Compound; Symmetry; System; Theory; Result
Cd3Zn3S2Se4; Cm; -; SevenNet-l3i5 (machine-learned potential); enthalpy of formation -0.67 eV/atom
Mo2PtRh; P4/mmm; -; PET-MAD-S 1.6 (machine-learned potential); volume 14.8 Å3/atom
ZrTi2TaN4; R3m; -; PBEsol; "density of states within about 0.2 eV of the Fermi energy 0.388 states/eV per atom; isotropic shear modulus μ (Hill approximation) 173.1 GPa; Young's modulus (Voigt–Reuss–Hill average) 435.6 GPa; elastic tensor component C11 510.8 GPa; elastic tensor component C12 167.1 GPa; elastic tensor component C13 217.3 GPa"
SrMg2Ti2O7; Imm2; uniaxial strain ε = -3% along [100]; MACE-MPA-0 (machine-learned potential); "total energy per atom referenced to zero strain 5.550 meV/atom; uniaxial tensile stress (negative in compression) -4.708 GPa"